wurtzite GaN [P63mc], Re on Ga's site, net spin 1 μB at charge +1 and 0 μB at charge 0 by hybrid DFT (HSE06) (remark: such values missed their lab check) → emission width at 0 K (hole capture at charge 0) 0.37 eV
substitutional N on the O site in amorphous In-Zn-O (In:Zn = 1:2), mean across sites by hybrid DFT (HSE06) (remark: a learned potential made the glass; not checked against measurements, and a related check on crystals missed; the RPA puts such levels lower in energy) → transition level below conduction band (+1/-1) 0.49 eV